Computed values

r2SCAN run on wurtzite ZnO with Cd on 16.7% of the cation sites, stress-free, one quasi-random Zn40Cd8O48 cell, single domain (remark: not checked against measurements) finished: stiffness tensor element c11 = 193 GPa, stiffness tensor element c12 = 123 GPa, stiffness tensor element c13 = 110 GPa, stiffness tensor element c33 = 195 GPa, stiffness tensor element c44 = 34 GPa
r2SCAN on HSE06 geometries run on m-zirconium oxide, Zrᵢ, charge +1, spin 1/2, about C1 symmetry, nucleus: Zr with 7 O at 2.13 to 2.44 Å and 2 Zr at 2.57 to 2.76 Å, part of the defect and with the most spin (remark: not checked against measurements) finished: ⁹¹Zr quadrupole coupling constant CQ = -51.2 MHz
r2SCAN+rVV10//rev-vdW-DF2 run on HF(a) → F(a) + H(a) dissociation step on the Rh(211) facet (remark: not checked against measurements; the slab's lower magnetic state isn't used) finished: energy change of the surface reaction, each species adsorbed on its own = -0.80 eV
r2SCAN with HSE06 band edges run on monoclinic YAl₃N₄ in Cm, No. 8, Mo_Al, chemically ordered alloy, host site 2a with 4-fold N coordination, d_avg = 1.95 Å, in the growth limit that most favors the defect, μ_Mo = 0 eV and μ_Al = -1.93 eV vs. the elements (remark: the host itself is unstable; the chemical potentials are unsure; not checked against measurements) finished: defect formation energy of the +2 charge state for EF at the valence band edge = -3.09 eV, defect formation energy of the +1 charge state for EF at the valence band edge = -0.95 eV, defect formation energy of the 0 charge state for EF at the valence band edge = 2.07 eV, defect formation energy of the -1 charge state for EF at the valence band edge = 5.56 eV, defect formation energy of the -2 charge state for EF at the valence band edge = 9.76 eV, defect formation energy with EF halfway between the VBM and CBM = 0.62 eV
r2SCAN run on m-HfO₂ (space group P21/c) with substitutional La at 6.25% and Ce at 3.12% of cation sites plus charge-compensating vacancies at 1.56% of O sites, unstressed, disorder represented by a single Hf₂₉La₂CeO₆₃ quasirandom cell (remark: not checked against measurements) finished: short lattice constant of the pseudocubic cell = 5.154 angstrom, pseudocubic lattice parameter bpc, with apc ≤ bpc ≤ cpc = 5.230 angstrom, longest pseudocubic lattice parameter = 5.313 angstrom
LAK on r2SCAN geometries run on amorphous mixed oxide of indium, gallium and zinc in the atomic proportions 1:3:6, In atom (bonded to 5 O; 2.72 Å from the defect) at interstitial H (charge -1; as a hydroxyl; nearest metals Ga at 2.4 Å, Zn at 2.6 Å, In at 2.7 Å, In at 2.7 Å and Zn at 3.0 Å) (remark: such values missed their lab check, which had only other elements; a learned potential made the glass; metals trap two of the electrons, and in HSE06 such forms are almost never as stable as charge +1) finished: ¹¹⁵In nuclear quadrupole coupling constant (C_Q) = 239 MHz
B3LYP-D4/C-PCM with no outer waters run on uncharged aqueous species [TeCl(OH)₃(H₂O)₂], distorted octahedral, S = 0 finished: Te–Cl bond length = 2.743 angstrom, shortest Te–O(hydroxide) distance = 1.974 angstrom, Te–OH bond length (max) = 1.999 angstrom, shortest Te–Ow bond distance = 2.732 angstrom, longest Te–OH2 bond length = 2.742 angstrom
LDA on r2SCAN+rVV10 geometries run on (001)-oriented polar orthorhombic Hf₀.₅Zr₀.₅O₂ (space group Pca2_1) between short-circuited (111)-oriented silver electrodes, single-domain ordered-alloy film of 8 cation layers, abrupt interfaces, fcc-Ag coherently strained to the film, cubic fluorite as the polarization reference (remark: not checked against measurements) finished: out-of-plane internal field E_int in the film (positive if parallel to the polarization) = 0.8 MV/cm
a collision-limit estimate on PBE0-D3(BJ) run on gas-phase reaction SiF3(NMe2) → SiF2(NMe2) + F (remark: not checked against measurements) finished: log10(k∞,max/s⁻¹) at 200 °C = -54.2, log10(k∞,max/s⁻¹) at 300 °C = -41.6, log10(k∞,max/s⁻¹) at 400 °C = -32.8
HSE06 run on oxygen vacancy in amorphous InGaZnO₄ (cooling rate 270 K/ps), sample-averaged, EF = CBM, ½O₂ reference (remark: a learned potential made the glass; not checked against measurements) finished: minimum formation energy among the sites for charge +2 = 2.12 eV, minimum formation energy among the sites for charge 0 = 2.36 eV
transition-state theory on ωB97M-V//r2SCAN+rVV10 run on β-Si₃N₄(0001) terminated with 6.0 NH₂/nm² and 6.0 NH/nm², etch step (*N)2(*NH)SiF + MeOH(g) → (*N)2SiF(OCH3)···*NH2 (MeOH adding across the Si-N back bond (to *NH)), cell area 1.50 nm² (remark: r2SCAN+rVV10 missed its lab check on barriers) finished: log10 of the rate per empty site in s⁻¹ for gas-phase reactant at 1 Torr crossing the barrier at 25 °C = -24.4, log10 of the rate per empty site in s⁻¹ for gas-phase reactant at 1 Torr crossing the barrier at 250 °C = -13.5, log10 of the rate per empty site in s⁻¹ for gas-phase reactant at 1 Torr crossing the barrier at 600 °C = -7.5, log10 k (k in s⁻¹) at 25 °C, starting from the adsorbed state = -20.8, log10 k (k in s⁻¹) at 250 °C, starting from the adsorbed state = -6.8, log10 k (k in s⁻¹) at 600 °C, starting from the adsorbed state = 0.5
LAK on r2SCAN geometries run on amorphous mixed oxide of indium, gallium and zinc in the atomic proportions 5:1:3, H atom (of a hydroxyl; nearest O at 0.991 and 1.73 Å; its O has Zn at 2.04 Å (which has 4 O), Zn at 2.11 Å (4 O), In at 2.30 Å (5 O)) at an O vacancy holding two H (charge +2; as one H on metal and a hydroxyl; the missing O was bonded to 2 In and 1 Zn; nearest metals In at 2.0 Å, In at 2.1 Å, Zn at 2.3 Å, In at 3.2 Å and Zn at 3.3 Å) (remark: such values missed their lab check, which had only other elements; a learned potential made the glass) finished: ²H quadrupole coupling constant C_Q = 0.213 MHz, ηQ = 0.04
PBE0-D3(BJ)//ωB97X-D3(BJ) run on the gas-phase dissociation SiCl3(NEt2) → SiCl2(NEt2) + Cl (remark: not checked against measurements) finished: BDE(0 K) = 4.62 eV
HISS run on an N vacancy near the interface of Si3N4 on the polar faces of GaN, 1.5 Å into the amorphous Si3N4 from interface 1, the Ga face, (0001), of GaN against Si3N4, at a site bonded to 1 Ga + 2 Si (remark: one site in one model; shallow levels aren't counted; the defect moves or rebonds away from this site) finished: equilibrium trap charge state with the Fermi level at Ev of GaN = 1 e, stable charge state for the Fermi level at the GaN conduction band minimum = -1 e
r2SCAN with half a core hole run on amorphous In-Ga-O with In:Ga = 1:1, O atom (neighbours Ga at 1.83 Å (which has 4 O), Ga at 1.86 Å (4 O), Ga at 1.96 Å (5 O)), pristine structure from quench run 3, 1 eV line broadening, absolute energy scale set by the measured peak of ZnO (remark: not checked against measurements; a learned potential made the glass) finished: O K-edge absorption intensity at the top of peak 1 of 3 (as a cross section) = 1.49 Mb, O K-edge XAS peak cross-section (peak 2 of 3) = 0.58 Mb, O K-edge absorption cross section at the 3rd of 3 peaks = 0.39 Mb
harmonic transition-state theory on RPBE//rev-vdW-DF2 run on the reaction N(CH3)2* → CH3NCH2* + H* on Si-terminated TiSi(210) (axes b < c < a) finished: lg(k_fwd/s⁻¹) at 200 °C = 2.7, lg(k_fwd/s⁻¹) at 300 °C = 4.5, lg(k_fwd/s⁻¹) at 400 °C = 5.8, log10 of the reverse rate constant in s⁻¹ at 300 °C, per site at unit coverages = 7.2
RPA@PBEsol//r2SCAN+rVV10 run on initially clean m-HfO₂(001) with 17.1 HF/nm² adsorbed (rearranged structure), reaction HF(g) → HF(surface, split or whole), cell area 1.05 nm² (remark: not checked against measurements; a rebuilt layer, which a real surface needn't reach) finished: mean energy of reaction for building up this coverage from zero = -1.33 eV
ωB97M-V/SMD//B3LYP-D4 run on Si-N bond-breaking reaction in wet etching of silicon nitride by aqueous H₃PO₄ plus H₃O⁺ (cluster model Si(NH₂)₃-NH₂), associative route in 1 M pre-associated etchant with 3 extra explicit solvent waters (remark: this method missed its lab check) finished: ΔG(separated reactants → reactant complex) at 25 °C = -51.9 kJ mol⁻¹, Gibbs free energy of the first transition state (Si-O bond formation) relative to the separated reactants at 25 °C = -40.3 kJ mol⁻¹, free-energy difference at 25 °C (first intermediate, an adduct, minus separated reactants) = -69.1 kJ mol⁻¹, ΔG(IM2) relative to isolated reactants (adduct, T = 25 °C) = -57.5 kJ mol⁻¹, free energy of the second transition state (4 hydrogen transfers) with respect to the isolated reactants at 25 °C = -49.9 kJ mol⁻¹, ΔG(separated reactants → adduct IM3) at 25 °C = -131.7 kJ mol⁻¹
ωB97X-D3(BJ) run on gaseous MnCp, name: (cyclopentadienyl)manganese finished: Hirshfeld atomic charge of Mn = 0.21 e, cyclopentadienyl Hirshfeld charge q(Cp) = -0.20 e, Hirshfeld spin on Mn = 5.68, total Hirshfeld spin population of the C5H5 fragment = 0.32
r2SCAN run on amorphous mixed oxide of indium, gallium and zinc in the atomic proportions 3:1:2, Zn atom (bonded to 5 O; 3.59 Å from the defect) at an O vacancy (charge 0; the missing O was bonded to 2 In and 1 Ga; nearest metals In at 1.7 Å, In at 2.3 Å, Ga at 2.4 Å, Ga at 3.1 Å and Zn at 3.5 Å) (remark: such values missed their lab check; a learned potential made the glass; it may ionize in a larger cell; the sign means little, as η is near 1) finished: C_Q (e²qQ/h) of ⁶⁷Zn = 23.7 MHz, ηQ = 0.94
RPBE run on W atom adsorbed on the (310) surface of bcc W, unreconstructed (remark: not checked against measurements) finished: formation energy referenced to the bulk = 0.25 eV
harmonic transition-state theory on r2SCAN+rVV10//rev-vdW-DF2 run on reaction Mo(N(CH3)2)2(NH3)* → Mo(N(CH3)2)(NH3)* + N(CH3)2* on Mo/N-terminated β-Mo2N(001) (remark: the same calculation in rev-vdW-DF2 missed its lab check on barriers) finished: lg(k_fwd/s⁻¹) at 200 °C = 1.9, lg(k_fwd/s⁻¹) at 300 °C = 4.0, lg(k_fwd/s⁻¹) at 400 °C = 5.4, log10 of the reverse rate constant in s⁻¹ at 300 °C, per site at unit coverages = 10.9
r2SCAN run on rhombohedral lanthanum aluminum oxide, Sn_Al, charge state +1 (remark: such values missed their lab check, which had only other elements) finished: average change in lanthanum 3d binding energy from its perfect-crystal value for 8 atoms 3.4 Å from the defect center (initial-state approximation) = 0.16 eV, Al 2p XPS binding energy shift from the pristine host (initial-state approximation, one atom 3.8 Å away from the defect center) = 0.09 eV, Al 2p XPS binding energy shift from the pristine host (initial-state approximation, one atom 5.4 Å away from the defect center) = 0.09 eV
r2SCAN+rVV10 run on P substituting for Cu at the coincidence interface of Al-terminated θ-CuAl2(001) with two sheets of graphene, 1.08 nm² per solute atom, 3:20 coincidence of surface unit cells, 15° in-plane rotation, strain in graphene of 3.5% and -0.4% (remark: not checked against measurements; an idealized interface, with no sites tried inside the graphene; the solute relaxes over 1 Å off that site) finished: energy of the solute at its most stable segregation site minus that on a substitutional site in bulk CuAl₂ = -0.73 eV
PBEsol on rescaled r2SCAN geometries run on Ir in Fm-3m, free-standing 0.43 nm diameter [100] nanowire, 4 atoms per repeat (remark: not checked against measurements) finished: energy per atom relative to the bulk crystal at 0 K = 3.130 eV per atom, excess energy normalized by the nominal surface area at 0 K = 3.85 J/m^2
r2SCAN+rVV10 run on amorphous Al₂O₃ surface bearing 7.2 OH groups per nm², reaction TiCl4 → TiCl3* + Cl*, supercell area of 1.11 nm² (remark: an unconfirmed saddle; one patch of a glass that a learned potential made; other bonds change too; the saddle may be that of another motion; the slab has a lower form) finished: Bader charge on the reacting Al atom in the transition state = 2.58 e, Bader charge on the reacting O atom in the transition state = -1.58 e, Bader charge on the reacting Ti atom in the transition state = 2.17 e, Bader charge on the reacting Cl atom in the transition state = -0.83 e
ωB97M-V/SMD//B3LYP-D4 run on In–As hydrolysis (cluster: In(OH)₂(H₂O)-AsH₂, model for: InAs, reagent and solvent: water), pure-water hydrolysis, 3 explicit water molecules added (remark: this method missed its lab check; includes the metal's uptake of water; the metal may hold too few waters) finished: ΔG(separated reactants → reactant complex) at 25 °C = -1.1 kJ mol⁻¹, ΔG‡ of the first step (H transfer) measured from the separated reactants at 25 °C = 97.8 kJ mol⁻¹, free-energy change at 25 °C from the separated reactants to the intermediate with the bond unbroken and no new group besides water on the metal = 41.4 kJ mol⁻¹, ΔG_TS2 relative to the free reactants (In-As breaking, T = 25 °C) = 54.0 kJ mol⁻¹, free energy of the product complex with respect to the isolated reactants at 25 °C = 46.9 kJ mol⁻¹
ωB97M-V/SMD//B3LYP-D4 run on Si-N bond breaking by H2O (aqueous, Si3N4 cluster model Si(NH₂)₃-NHSiF₃), associative reaction in pure water with 3 more waters included explicitly (remark: this method missed its lab check) finished: electronic energy of the reactant complex relative to the isolated reactants = -41.1 kJ mol⁻¹, electronic energy of the Si–O bond-forming first transition state with respect to the separated reactants = 29.5 kJ mol⁻¹, relative electronic energy of the first intermediate (adduct, separated reactants = 0) = 18.8 kJ mol⁻¹, ΔE(TS2, 2 H transfers) relative to separated reactants = 20.1 kJ mol⁻¹, electronic energy change on forming the second intermediate (an adduct) from the isolated reactants = -49.9 kJ mol⁻¹, electronic energy ΔE of the third TS (rupture of the Si–N bond) measured from the isolated reactants = 17.2 kJ mol⁻¹
r2SCAN run on zinc-blende indium monophosphide, Fᵢ, charge state -1 finished: diagonal element of the isotropic on-site force-constant matrix of F = 4.1 eV/Å²
RPBE//rev-vdW-DF2 run on AlCl adsorbed on Ru(0001), A = 1.02 nm² (remark: not checked against measurements) finished: integral adsorption energy per adsorbate at 1.0 nm⁻² (negative if bound) = -2.63 eV, integral adsorption energy per adsorbate at 7.9 nm⁻² (negative if bound) = -2.79 eV, integral adsorption energy per adsorbate at 8.8 nm⁻² (negative if bound) = -2.59 eV
ωB97M-V//ωB97X-D3(BJ) run on gaseous SnMe2I2, name: diiododimethyltin finished: I 5p AO contribution to the excess-electron MO (optimized anion) = 36 %, Sn 5p AO contribution to the excess-electron MO (optimized anion) = 30 %, Sn 5s AO contribution to the excess-electron MO (optimized anion) = 22 %, C 2p AO contribution to the excess-electron MO (optimized anion) = 7 %, RMS radius of the excess-electron orbital in the relaxed anion = 2.6 angstrom
RPBE//rev-vdW-DF2 run on (CH₃)₃CNH₂ on the (110) surface of molybdenum precovered with 3.6 PF₃ species per nm², A = 1.12 nm² (remark: the same calculation in rev-vdW-DF2 missed its lab check on clean surfaces) finished: adsorption energy (negative values indicate binding) = -0.27 eV, change in adsorption energy relative to the clean surface (positive = weaker binding) = 0.09 eV